Calculated properties

According to r2SCAN, AuTi2Mg (space group No. 216) has a ΔH_f of -0.27 eV atom⁻¹.
According to r2SCAN, VSrN2 (space group No. 129) has a ΔH_f of -1.26 eV atom⁻¹.